Compound, Symmetry, System, Functional, Remark, E_vac − E_CBM [eV]
RaSnF6, "R-3, #148", "(11-20) face, 7.6 Å thick film", HSE06, -, 3.27
ordered Cd0.25Hg0.75S0.5Te0.5, "R3m, #160", "(11-20) face, 10.9 Å thick film", rMS-RPBEl, -, 4.46
Sn4GeS5Se5, Cm, "sheet, 2 layers", vdW-DF3-opt1, doubtful, 5.98
CdSn4Te5, "I4, #79", "(1 1 0) face, 13.9 Å thick film", HSE06, -, 4.04
Pb3SnSe4, "P4/mmm, #123", "(1 1 0) face, 12.1 Å thick film", HISS, -, 3.22
TlZnCl3, "C2/m, #12", "(0 0 1) face, 9.7 Å thick film", PBEsol, -, 2.91
ordered In0.25Al0.75P0.5As0.5, "Cm, #8", "(0 1 0) face, 6.0 Å thick film", LDA, -, 5.04
SrZnAsF, -, "(100) film, about 8 Å thick, with antimony in place of the outermost arsenic", HSE06, -, 2.46
InNiO3, "R3c, #161", "(11-20) face, 5.2 Å thick film", PBEsol, -, 5.81
MgInVCl6, "P312, #149", "(11-20) face, 9.5 Å thick film", r²SCAN, -, 5.70
Cd2P3I, "C2/c, #15", "(0 1 0) face, 4.6 Å thick film", optB86b-vdW, -, 4.24
VSnPt2Se8, "C2/m, #12", "sheet, 2 monolayers", BEEF-vdW, -, 5.29